Calculated properties

compound  case  functional  remark  core-level Cu 2p3/2 binding energy (from the Fermi level, calibrated to one measured line) [eV]  core-level Cu 2p3/2 binding-energy shift (relative to the substrate's own line) [eV]
adsorbate-free Cu(111)  surface Cu atom (bonded to 9 Cu, and to Br of the adsorbate; level with the adsorbate-free surface's top heavy atom; one of 6 alike) beside reacted Br2 (split into 2 × Br (on Cu)), 1.14 nm⁻² coverage  RPBE ΔSCF on r2SCAN+rVV10 geometries  other products may be lower  932.62  -0.19